Simulation summary

- α-cristobalite SiO2(101) with 4.9 single silanols per nm², band of the O-H stretch of hydrogen-bonded OH bonded to Si (one mode per cell) at the reacting site after the step B-O-H* + Hf(NMe2)4 → B-O-Hf(NMe2)3* + HNMe2 (earlier: BCl3 binds at O-H and loses Cl as HCl, then H2O replaces the grafted group's Cl with OH, releasing HCl (twice)), 1.6 nm² cell: r²SCAN+rVV10 (remark: the product may have lower forms) average bond length for the stretching mode 0.980 angstrom, Cartesian force constant of the bonded pair projected onto the bond axis 39.6 eV/Å², H-bond length d(H···O) 1.68 angstrom
- aqueous cleavage of the Si-Si bond of SiF2-Si on an edge of a ten-atom cage cut from silicon and capped with H, as on a (100) face (a cluster model of silicon) by acid hydrolysis with H3O⁺, associative attack at 1 molar etchant, with 3 more water molecules included explicitly: LC-ωPBE-D3(BJ)/SMD//B3LYP-D4 (remark: this method missed its lab check; the change with temperature is unreliable; rough, as its top isn't a saddle; probably too high, as the hydronium must stay beside the bond) log10 of the pseudo-first-order Eyring rate constant per bond in s⁻¹ at 80 °C and 1 mol/L etchant -11.8, log10 of the pseudo-first-order Eyring rate constant per bond in s⁻¹ at 160 °C and 1 mol/L etchant -9.3
- β-Ga2O3 (space group C2/m), Ti on Ga's site, charge 0, spin 1/2, on the Ga site with 6 O at a mean 2.00 Å, about Cs symmetry, nucleus: Ga with 6 O at 1.93 to 2.07 Å, 3.07 Å from the atom with the most spin, mean of 2 alike: r²SCAN on HSE06 geometries (remark: the sign means little, as η is near 1) ⁶⁹Ga quadrupole coupling constant -6.56 MHz
- 4H-carborundum (space group P6₃mc), Ti(Si)-Mg(Si), 4H polytype, charge 0, spin 1, on the quasi-cubic site of Si and the quasi-cubic site of Si, about C1 symmetry, nucleus: C with 3 Si at 1.83 to 1.85 Å and 1 Mg at 2.12 Å, 3.43 Å from the atom with the most spin: HSE06 hybrid DFT (remark: the ground state is unsure) smallest-magnitude principal value of the ¹³C hyperfine tensor 2.69 MHz, intermediate-magnitude principal value of the ¹³C hyperfine tensor 3.71 MHz, principal ¹³C hyperfine coupling constant of largest magnitude 40.3 MHz, core polarisation term of the ¹³C isotropic HFCC -14.6 MHz
- ZrC (space group Fm-3m), dissolved Pd, rich limits set by the pure elements or spontaneous vacancies, ignoring other compounds: optB86b-vdW on r²SCAN geometries (remark: the same calculation in r2SCAN missed its lab check) Zr-rich equilibrium activation enthalpy of diffusion via V_C, with its most stable site as the zero of energy 3.01 eV, equilibrium activation energy Q for diffusion via C vacancies in the C-rich limit, measured from its lowest-energy site 4.28 eV
- monoclinic ZrO2 (space group P21/c), Ni on Zr's site, net spin 2 μB at charge -2 and 1 μB at charge -3: DD-r²SCAN (remark: one vibration describes it poorly; such values missed their lab check) Huang–Rhys factor S for relaxation in charge state -2 from the geometry of charge state -3 55, effective vibrational energy ħΩ of the charge -2 state along the -2/-3 configuration coordinate 25 meV, effective vibrational energy ħΩ of the charge -3 state along the -2/-3 configuration coordinate 18 meV
- gaseous MoCp2(NH2), name: amidobis(cyclopentadienyl)molybdenum: G0W0@ωB97X-D3(BJ)//ωB97X-D3(BJ) (remark: not checked against measurements) EB of occupied level 19 (numbered from the HOMO, degenerate levels grouped) 22.5 eV, EB of occupied level 20 (numbered from the HOMO, degenerate levels grouped) 24.4 eV, EB of occupied level 21 (numbered from the HOMO, degenerate levels grouped) 26.8 eV
- amorphous HfO₂ bearing 6.7 fluorine atoms per square nanometer, O atom (bonded to C, and to 2 Hf of the surface) of intact adsorbed HCOOH, adsorption density 0.84 nm⁻²: PBEsol ΔSCF on r²SCAN+rVV10 geometries (remark: its lab check passed, but had no case like this; one small patch, and a learned potential made the glass; the surface is metastable, as it has a lower form; at best metastable, as a reacted form is lower; a bond of the surface opens) O 1s BE (vs. E_vac of the adsorbate-free surface, one-point calibration to experiment) 539.08 eV, O 1s core-level shift with respect to the substrate line 3.30 eV